| formula | space group | case | method | remark | result |
|---|---|---|---|---|---|
| MgGeSb2 | I-42d | Cr on Ge's site | the study of a defect (r²SCAN+rVV10, against HSE06's band edges) | - | formation energy of the defect with the Fermi level at mid-gap, under growth conditions that favour it 1.33 eV |
| orthorhombic LaGaO3 | Pnma | - | HSE06, of the electrons alone, at long wavelengths | - | refractive index anisotropy (Δn) 0.030; refr. index 2.086 |
| F40 In8 Mg7 Ni1 | P-1, triclinic | - | r2SCAN | - | modulus of rigidity 41 GPa; Young modulus 109 GPa |
| S1 Sc6 Te5 | C2/m, monoclinic | - | r2SCAN | - | compression modulus 65 GPa |
| S2 Te1 Zn3 | Cmc21, orthorhombic | - | r2SCAN | - | compression modulus 67 GPa |
| In1 Sm2 Te1 | Cmcm, orthorhombic | - | r²SCAN+rVV10 | - | modulus of rigidity 35 GPa; Young modulus 89 GPa |
| Gd2 I2 Si1 | P-3m1, trigonal | - | r2SCAN | - | formation energy -1.3 eV/atom |
| Ti2VO5 | C2/c | - | HSE06 | - | formation energy -3.0 eV/atom |
| Ga1 Ge2 La2 | Immm, orthorhombic | - | r²SCAN+rVV10 | - | V/N 24 Å3/atom |
| Ag1 Al1 Cd2 Te4 | I-4, tetragonal | - | r²SCAN+rVV10 | - | V/N 32 Å3/atom |
| Lu15GaO16Se8 | Cm | (120) surface | r2SCAN | - | γ_surf 0.7 J m⁻² |
| C3 Ti2 V2 | C2/m, monoclinic | - | r2SCAN | - | ρ 5.14 g/cm3; ΔE vs. competing phases -8 meV/atom; cohesive energy per atom 6.74 eV/atom; DOS(E_F) 0.38 per eV per atom |
| Cd1 Cu2 Se1 Si1 Te3 | Cm, monoclinic | (010)-oriented surface | RPBE | relaxed again to a volume 9% larger than its try's | energy of hydrogen adsorption with the revised Perdew–Burke–Ernzerhof (RPBE) functional 0.54 eV |
| HgCdTeSe | R3m | (11-20) surface | the study of adsorption in HSE06 (starting from r²SCAN+rVV10's structures) | at this coverage | hydrogen adsorption energy calculated with the HSE06 hybrid functional 1.16 eV |
| Hf2 In1 N1 | P63/mmc, hexagonal | (0001)-oriented surface, sites: 2 | RPA, on RPBE's structures | - | ΔE_ads of CO at the RPA level -2.16 eV |
| Cu2 Hg1 In2 S5 | C2221, orthorhombic | - | r2SCAN | - | formation energy -0.6 eV/atom |
| H8 O8 Sn1 Sr2 | P21/c, monoclinic | - | HSE06 | - | formation energy -1.6 eV/atom |
| LaGeSi | I41md | - | r2SCAN | - | V/N 23 Å3/atom |
| As1 Bi3 Te3 | P21/m, monoclinic | (201)-oriented surface | r²SCAN+rVV10 | - | γ_surf 0.3 J m⁻² |
| NbS | P-6m2 | - | r2SCAN | - | formation energy -1.1 eV/atom |
| B2 C1 Ca1 Ru2 | I4/mmm, tetragonal | - | r2SCAN | - | total magnetic moment per atom 0.4 μ_B/atom |
| As1 In1 Te1 | Pnma, orthorhombic | - | r²SCAN+rVV10 | - | V/N 30 Å3/atom |
| Ni1 Pr1 Si2 | Cmcm, orthorhombic | (001)-oriented surface, slab: large | r2SCAN | - | S adsorption energy (r2SCAN) -2.15 eV |
| Ga4 Hg1 Sb4 Te1 | R3m, rhombohedral | - | r2SCAN | - | calculated band gap 0.1 eV |